First-principles data

At the ωB97M-V/SMD//B3LYP-D4 level, the aqueous cleavage of the Si-B bond of SiH2(OH)-BH3⁻ (a cluster model of boron-doped silicon) by F⁻ with NH4⁺ (3 further explicit waters, etchant at 1 mol/L, its parts already together, direct path with no adduct) (remark: this method missed its lab check) shows an electronic energy of the post-reaction complex with respect to the separated reactants of -121.0 kJ mol⁻¹. According to ωB97M-V/SMD//B3LYP-D4, the aqueous cleavage of the Si-Ge bond of Si(OH)3-GeH3 (a cluster model of SiGe) by F⁻ with NH4⁺ (3 further explicit waters, etchant at 1 mol/L, its parts already together, associative path) (remark: this method missed its lab check) has an electronic energy of the post-reaction complex with respect to the separated reactants of -133.3 kJ mol⁻¹. At the ωB97M-V/SMD//B3LYP-D4 level, Ti-O bond breaking by aqueous HF/H$_{3}$O⁺ etchant in the TiF$_{3}$-OSi(OH)$_{3}$ cluster model of Ti silicate (1 M pre-complexed etchant, +3 explicit H2O, new metal-ligand bond forms first) (remark: this method missed its lab check; includes the metal's uptake of water; the metal may hold too few waters; forms with a further bridge, which can be much lower, were left out) shows an electronic energy of the post-reaction complex with respect to the separated reactants of -120.8 kJ mol⁻¹.